GGA-PBEsol gives Ca₃SeSiC₂ (Cmmm) an electron effective mass m* of 0.27 m0.